DFT results

At the r²SCAN+rVV10//rev-vdW-DF2 level, SiH$_{3}$Cl* dissociation to SiH$_{2}$Cl* + H* over Ti-precovered (17.6 nm⁻²), Si-terminated C54-TiSi$_{2}$(111) (surface cell area 1.36 nm²) (remark: the same calculation in rev-vdW-DF2 missed its lab check on clean surfaces' barriers; the program warned about an electronic state; the path may rise further; only an estimate, as no saddle converged; a reactant or product has no intact minimum; further bonds break past the saddle) shows a TS energy vs. gas-phase reactant of -0.56 eV.
At the ωB97M(2)//PBE0-D3(BJ) level, the gas-phase reaction NiCl2(NMe3) → NiCl2 + NMe3 (remark: this method missed its lab check) shows a bond-breaking enthalpy at 298 K of 140.0 kJ/mol.
According to DD-PBE0 on HSE06 geometries, substitutional copper in diamond cubic Si (charge -2, spin 1/2, about Cs symmetry, nucleus: Si with 1 Cu at 2.31 Å and 3 Si at 2.34 to 2.37 Å, with the most spin) (remark: the isotropic part lacks core polarization) has a ²⁹Si Fermi contact term of -202 MHz and an anisotropic ²⁹Si hyperfine constant b (A∥ = a + 2b) of -24.2 MHz.
At the r²SCAN on r²SCAN+rVV10 geometries level, the reaction Al-O + H2O → Al-OH + H-O of one molecule with one Al-O bond in Al$_{2}$O$_{3}$ in the amorphous state (attack on the Al of one AlO5 unit, at a 1.83 Å bond selected for a low-lying TS and product, leaving O shared by 3 Al at 118° and 148° to that bond) (remark: barely checked against measurements; a learned potential made the glass; other bonds change too; probably about 0.2 eV too low, to judge by coupled cluster on molecules; the search is unsure in glasses with a metal) shows an E$_{act}$ with respect to the molecule's most favorable state next to the bond of 0.11 eV.
At the HSE level, a vacancy of Mo beside O on S's site in free-standing monolayer 2H-MoS2 (remark: not checked against measurements) shows a pairing energy (energy released on pairing) for neutral pair from neutral constituents of 0.44 eV.
At the HISS level, self-trapped holes (a peroxide at charge +2) in amorphous In-Ga-Zn oxide (In:Ga:Zn = 1:3:2) (on atoms within a few Å of an O site at the top of the valence band, originally bonded to Zn at 1.93 Å, Zn at 2.07 Å, In at 2.09 Å, Zn at 2.14 Å, Fermi level at the conduction band minimum, against the perfect film) (remark: a learned potential made the glass; not checked against measurements, and a related check on crystals missed; one site in one model) shows a defect formation energy, q = +2 of 5.43 eV.
According to DFT-LDA, Co at the (11-23)[1-100] symmetric tilt boundary in hexagonal close-packed Ru (replacing Ru, 3.63 solute atoms per nm²) (remark: the solute changed the boundary's structure; the functionals differ on the solute's moment) has a local magnetic moment on the Co solute of 0.62 μB.
According to RPBE on r²SCAN geometries, an extra Ag atom in amorphous Cu50Ta50 (relaxed from the largest voids, mean over sites) (remark: the same calculation in r2SCAN missed its lab check; a learned potential made the glass; single hops understate the barrier to diffusion) has a migration barrier of the lowest-energy single hop, relative to its starting site of 1.15 eV.
At the r²SCAN-D4//ωB97X-D3(BJ) level, the gas-phase dissociative ionization e⁻ + Ir(EtCp)(CO)2 → Ir(EtCp)(CO)⁺ + CO + 2 e⁻ (remark: not checked against measurements) shows a thermodynamic threshold energy at 0 K of 9.92 eV.
At the LAK on r²SCAN geometries level, a Ga atom (bonded to 5 O at 1.83 to 2.15 Å) (the lower in coupling of 2 such) in Ga$_{2}$O$_{3}$ in the amorphous state (melt-quench model no. 2, without defects) (remark: such values missed their lab check; a learned potential made the glass) shows a ⁷¹Ga quadrupole coupling constant (C_Q) of -21.5 MHz.
According to GGA-PBEsol, Sc,Nb-codoped polar orthorhombic ZrO$_{2}$ (Pca2₁) with 12.5% Sc and 12.5% Nb on the cation sites (zero stress, single Zr$_{24}$Sc$_{4}$Nb$_{4}$O$_{64}$ SQS, single domain, axis 1 ∥ long axis, axis 3 ∥ P (fluorite reference)) (remark: not checked against measurements) has an e$_{33}$ of -1.60 C/m2, an e$_{31}$ of -2.12 C/m2, an e$_{32}$ of -1.99 C/m2, an e$_{15}$ of -0.38 C/m2 and an e$_{24}$ of 0.81 C/m2.
According to ωB97M-V/SMD//B3LYP-D4, Si-O bond cleavage in Si(OH)$_{3}$-OH by H$_{2}$SO$_{4}$ in aqueous solution (1 M pre-complexed etchant, +3 explicit H2O, associative route) (remark: this method missed its lab check; the change with temperature is unreliable) has a Gibbs free energy of activation ΔG‡ at 80 °C for the greatest climb from the reactants or any previously reached minimum of 60.9 kJ/mol, a lg(k/s⁻¹) per bond from Eyring theory at 80 °C and c(preassociated etchant) = 1 mol/L of 3.9, a Gibbs free energy of activation ΔG‡ at 160 °C for the greatest climb from the reactants or any previously reached minimum of 76.6 kJ/mol and a lg(k/s⁻¹) per bond from Eyring theory at 160 °C and c(preassociated etchant) = 1 mol/L of 3.7.